{"formula": "Sr2YScS4", "sg": "#10", "xc": "DFT (r2SCAN)", "Sr 4d PDOS at E_F (states/eV/Sr atom)": 0.34, "Y 4d PDOS at E_F (states/eV/Y atom)": 0.76, "Sc 3d PDOS at E_F (states/eV/Sc atom)": 1.35, "S 3p PDOS at E_F (states/eV/S atom)": 0.055}
{"formula": "La2GeTaN5", "sg": "Cmc21", "xc": "DFT (r2SCAN)", "heat of formation [eV/atom]": -1.2}
{"formula": "La2CdSi2", "sg": "#127", "xc": "DFT (r2SCAN)", "lanthanum electric field gradient (V_zz) [×10²¹ V/m²]": 8.61, "EFG asymmetry parameter η at the La site": 0.52, "absolute value of eQV_zz/h at the lanthanum nucleus [MHz]": 42.9, "frequency of the uppermost La NQR line [MHz]": 8.93, "cadmium electric field gradient (V_zz) [×10²¹ V/m²]": -2.16, "EFG asymmetry parameter η at the Cd site": 0.00}
{"formula": "SrLaI4", "sg": "C2/c", "xc": "hybrid DFT (HSE06)", "calculated electronic band gap E_g with SOC included [eV]": 0.00}